Computed values

crystal; symmetry; system; method; remark; result
SrRuFeO6; P312; (11-20) surface, 5.0 Å film; HSE; -; max. atomic spin moment m_s 3.081 Bohr magnetons
TaCrAlC; P-6m2; (11-20) surface, 6.0 Å film; r²SCAN; doubtful; max. atomic spin moment m_s 2.676 Bohr magnetons
CuMnRbTe2; Imm2, orthorhombic; -; GGA-PBEsol; doubtful: it relaxed to a cell whose proportions differ from the given one's by over 8%; max. atomic spin moment m_s 3.800 Bohr magnetons
AsBiIn2; I-42d, tetragonal; Cd-for-In substitution (Cd_In), site fraction 1/16; PBE0; -; max. atomic spin moment m_s 0.059 Bohr magnetons
GdVO4; I41/amd; (100) surface, 7.2 Å film; GGA-PBEsol; -; max. atomic spin moment m_s 6.855 Bohr magnetons
beta-lithium hexafluorovanadate(III); -; -; PBEsol+SOC; -; "max. atomic spin moment m_s 1.846 Bohr magnetons; magnitude of the largest atomic orbital magnetic moment 0.150 Bohr magnetons"
SrLaFeSnO6; Pc; -; EV93; not the ground state; max. atomic spin moment m_s 4.025 Bohr magnetons
Ba6N6OOs2; R-3, rhombohedral; neutral Os vacancy (V_Os), supercell of 30 atoms; r²SCAN; -; max. atomic spin moment m_s 0.423 Bohr magnetons
Bi2O6SnSr; R3, rhombohedral; neutral Bi vacancy (V_Bi) (site 1 of 2), supercell of 30 atoms; r²SCAN; -; max. atomic spin moment m_s 0.120 Bohr magnetons
SrLaCoH6; F-43m; (110) surface, 10.3 Å film; HISS; -; max. atomic spin moment m_s 1.477 Bohr magnetons
CrCs4S4; I-42m, tetragonal; -; r²SCAN; -; max. atomic spin moment m_s 2.072 Bohr magnetons
CrF6Tl2; P-3m1, trigonal; (10-11) slab, thickness t = 10.4 Å; r2SCAN+rVV10; -; max. atomic spin moment m_s 1.748 Bohr magnetons